First-principles data

[HSE06] Zr2VN in Immm, No. 71 (remark: doubtful: it includes the strain energy of another functional's geometry): energy of formation = -0.87 eV/atom
[PET-OMat-S (machine-learned potential)] BeCdSi2P4 in I-4, No. 82: energy of formation = -0.26 eV/atom
[LDA] AgAuCuPSe4 in I-4, No. 82: energy of formation = -0.02 eV/atom
[HSE06] NaMg2GaO4 in I-42m, No. 121: energy of formation = -2.28 eV/atom
[LAK] TiNb2Ru3 in P4/mmm, No. 123: energy of formation = -0.46 eV/atom
[PET-OMat-S (machine-learned potential)] SnFe3Ge2 in P6/mmm, No. 191: energy of formation = -0.07 eV/atom
[MACE-MPA-0 (machine-learned potential)] RbAu2PTe4 in I222: energy of formation = -0.25 eV/atom
[optB88-vdW] GeSb2S2Te2 in R3m: energy of formation = -0.25 eV/atom
[r2SCAN+rVV10] IrPO4 in I4_1md, No. 109 (remark: doubtful: it includes the strain energy of another functional's geometry): energy of formation = -1.37 eV/atom
[LDA] PbZn4SeTe4 in R3m, No. 160: energy of formation = -0.22 eV/atom
[SevenNet-0 (machine-learned potential)] KPO3 in R3m: energy of formation = -2.06 eV/atom; vs measured: KPO3 (monoclinic, P21/c): formation enthalpy = -1246 kJ/mol
[r2SCAN] CaHN in I4mm, No. 107: energy of formation = -0.88 eV/atom
[PBEsol] Cs2PbSeSO8 in R3m, No. 160: energy of formation = -1.51 eV/atom
[N12] In2Al5As4Sb3 in R3m, No. 160: energy of formation = -0.12 eV/atom
[HSE06] NiCuAl in Imm2, No. 44: energy of formation = -0.36 eV/atom
[SevenNet-l3i5 (machine-learned potential)] RhCu2Al4 in R-3m, No. 166: energy of formation = -0.46 eV/atom